With PBEsol, we obtain for gallium(III) antimonide (GaSb) (Pa-3) (-0.8% (111) biaxial strain) an electronic density of states near the Fermi level (within about 0.4 eV) of 0.206 states/eV per atom, an energy difference ΔE with respect to the unstrained lattice of 1.221 meV/atom and an average in-plane stress (tensile positive) of -0.851 GPa.
Calculations on Ir3Co (I4/mmm) with MACE-MPA-0 (machine-learned potential) yield a cell volume per atom of 13.7 Å^3/atom.